Calculated properties

Task: estimate the PET-MAD-S 1.6 (machine-learned potential) result for hexagonal HfMoN2 in P-6m2, no. 187 (+2% biaxial strain in the (0001) plane).
Answer: energy relative to the unstrained cell 14.10 meV/atom and mean in-plane stress, positive in tension 10.32 GPa